{"compound": "CaRh", "space_group": "Cmcm", "method": "r²SCAN", "mean Bader basin volume V_Bader of Ca [Å³]": 13.9, "mean Bader basin volume V_Bader of Rh [Å³]": 27.2}
{"compound": "La2Pd3SnGe4", "space_group": "P-4m2", "method": "r²SCAN", "mean Bader basin volume V_Bader of La [Å³]": 22.3, "mean Bader basin volume V_Bader of Pd [Å³]": 20.7, "mean Bader basin volume V_Bader of Sn [Å³]": 22.5, "mean Bader basin volume V_Bader of Ge [Å³]": 18.9}
{"compound": "Ba3Sr9Al4O16F4", "space_group": "P422", "method": "r²SCAN", "mean Bader basin volume V_Bader of Ba [Å³]": 22.6, "mean Bader basin volume V_Bader of Sr [Å³]": 15.7, "mean Bader basin volume V_Bader of Al [Å³]": 3.6, "mean Bader basin volume V_Bader of O [Å³]": 15.8, "mean Bader basin volume V_Bader of F [Å³]": 12.8}
{"compound": "RbK3Th2Te6", "space_group": "C2/m", "method": "r2SCAN+rVV10", "mean Bader basin volume V_Bader of Rb [Å³]": 28.1, "mean Bader basin volume V_Bader of K [Å³]": 23.5, "mean Bader basin volume V_Bader of Th [Å³]": 24.7, "mean Bader basin volume V_Bader of Te [Å³]": 54.3}
{"compound": "InAlCl4", "space_group": "Pnma", "method": "r2SCAN+rVV10", "mean Bader basin volume V_Bader of In [Å³]": 32.1, "mean Bader basin volume V_Bader of Al [Å³]": 4.5, "mean Bader basin volume V_Bader of Cl [Å³]": 33.1}
{"compound": "Fe8As", "space_group": "I4/mmm", "method": "r²SCAN", "mean Bader basin volume V_Bader of Fe [Å³]": 11.7, "mean Bader basin volume V_Bader of As [Å³]": 16.0}
{"compound": "LaPt4GaAl2", "space_group": "R-3m", "method": "r²SCAN", "mean Bader basin volume V_Bader of La [Å³]": 21.4, "mean Bader basin volume V_Bader of Pt [Å³]": 24.7, "mean Bader basin volume V_Bader of Ga [Å³]": 9.8, "mean Bader basin volume V_Bader of Al [Å³]": 6.3}
{"compound": "double perovskite Sr2CrTaO6", "method": "r2SCAN+U", "mean Bader basin volume V_Bader of Sr [Å³]": 15.8, "mean Bader basin volume V_Bader of Cr [Å³]": 7.4, "mean Bader basin volume V_Bader of Ta [Å³]": 8.7, "mean Bader basin volume V_Bader of O [Å³]": 12.6}
{"compound": "Tl2BaMo2O8", "space_group": "R-3m", "method": "r²SCAN", "mean Bader basin volume V_Bader of Tl [Å³]": 26.5, "mean Bader basin volume V_Bader of Ba [Å³]": 25.0, "mean Bader basin volume V_Bader of Mo [Å³]": 11.1, "mean Bader basin volume V_Bader of O [Å³]": 16.7}
{"compound": "Li3AuI4", "space_group": "Pmn2_1", "method": "r2SCAN+rVV10", "mean Bader basin volume V_Bader of Li [Å³]": 4.1, "mean Bader basin volume V_Bader of Au [Å³]": 29.7, "mean Bader basin volume V_Bader of I [Å³]": 53.3}
{"compound": "LaIr2O6", "space_group": "P-31m", "method": "r²SCAN", "mean Bader basin volume V_Bader of La [Å³]": 19.4, "mean Bader basin volume V_Bader of Ir [Å³]": 12.0, "mean Bader basin volume V_Bader of O [Å³]": 13.2}
{"compound": "LaSc2Fe9", "space_group": "R-3m", "method": "r²SCAN", "mean Bader basin volume V_Bader of La [Å³]": 19.9, "mean Bader basin volume V_Bader of Sc [Å³]": 11.3, "mean Bader basin volume V_Bader of Fe [Å³]": 15.3}
{"compound": "C12H14CaN8", "space_group": "P2_1/c", "method": "r2SCAN+rVV10", "mean Bader basin volume V_Bader of Ca [Å³]": 12.6, "mean Bader basin volume V_Bader of C [Å³]": 10.4, "mean Bader basin volume V_Bader of N [Å³]": 15.7, "mean Bader basin volume V_Bader of H [Å³]": 6.1}
{"compound": "Sr4SeS3", "space_group": "C2/m", "method": "r2SCAN+rVV10", "mean Bader basin volume V_Bader of Sr [Å³]": 19.0, "mean Bader basin volume V_Bader of Se [Å³]": 39.5, "mean Bader basin volume V_Bader of S [Å³]": 36.1}
{"compound": "Ba4InSn", "space_group": "C2/c", "method": "r²SCAN", "mean Bader basin volume V_Bader of Ba [Å³]": 40.6, "mean Bader basin volume V_Bader of In [Å³]": 60.8, "mean Bader basin volume V_Bader of Sn [Å³]": 75.0}
{"compound": "ScHf2Zr7", "space_group": "Immm", "method": "r²SCAN", "mean Bader basin volume V_Bader of Sc [Å³]": 13.9, "mean Bader basin volume V_Bader of Hf [Å³]": 27.6, "mean Bader basin volume V_Bader of Zr [Å³]": 23.2}